According to the RPA on formation and cohesion (on r2SCAN's orbitals), AlSiSe3 (P-31m) has a cohesive energy E_coh from ACFDT-RPA of 3.73 eV atom⁻¹ and a ΔEf^RPA of -0.77 eV atom⁻¹.
At the DFT (r2SCAN) level, the (101) surface of Ba3Al2P4 (Pnma) shows a specific surface energy of 0.6 J/m^2.
According to DFT (r2SCAN), MgHgSn2P4 (I-4) has a magnetic moment of 0.0 μB/atom.
According to DFT (r2SCAN), a Na2Zn2Si2O7(001) slab (C2221) (remark: may be polar) has a specific surface energy of 1.2 J/m^2.
At the DFT (r2SCAN) level, ScAu2Al (Fm-3m) shows a heat of formation of -0.7 eV atom⁻¹.
According to DFT (r2SCAN), Cs3OI (P63/mmc) has a bulk modulus B of 10 GPa.
At the hybrid DFT (HSE06) level, NaCaYCdF8 (I-4m2) shows a calculated bandgap of 7.5 eV.
According to revTPSS, L10-ordered MnGa has a heat of formation of -0.2 eV atom⁻¹.